Interstitial Mo in 4H-SiC (P63mc) (4H polytype, charge +2, spin 1, about Cs symmetry, nucleus: Si with 4 C at 1.86 to 1.88 Å, 3.97 Å from the atom with the most spin) was studied in DD-PBE0 on HSE06 geometries (remark: the ground state is unsure; the isotropic part lacks core polarization), where its A_iso(²⁹Si) equals 5.53 MHz and its anisotropic HF interaction constant b for ²⁹Si (defined by A∥ = a + 2b) equals 0.17 MHz.